{"compound": "ZnIn2TiO6", "space_group": "R3", "system": "-4.5% uniaxial strain along [0001]", "method": "r²SCANh", "theoretical bandgap [eV]": 3.71}
{"compound": "triclinic O5SSeTl2", "space_group": "P1, #1", "system": "fixed Cs2SeSO5 cell", "method": "GW (G₀W₀@HSE06)", "theoretical bandgap [eV]": 6.03}
{"compound": "WAl", "space_group": "P4/nmm", "method": "GW (G₀W₀@PBE)", "theoretical bandgap [eV]": 0.00}
{"compound": "rhombohedral Al2CuLiO4", "space_group": "R-3m, #166", "system": "1/1 SL", "method": "DD-RSH-CAM", "theoretical bandgap [eV]": 4.68}
{"compound": "CdY2SiO6", "space_group": "R-3", "system": "on the lattice of CdLa2SiO6", "method": "GW (G₀W₀@PBEsol)", "theoretical bandgap [eV]": 4.59}
{"compound": "orthorhombic La3Zn2", "space_group": "Immm, #71", "method": "LDA", "theoretical bandgap [eV]": 0.00}
{"compound": "cubic Nb3Sn", "system": "uniaxial strain ∥ [111]: +1%", "method": "LDA", "theoretical bandgap [eV]": 0.00, "experimental value": "unstrained Nb3Sn (A15, Pm-3n): band gap 0 eV (a metal, no gap)"}
{"compound": "cubic AsBr6Cs2Na", "space_group": "Fm-3m, #225", "method": "PBEsol", "theoretical bandgap [eV]": 2.41}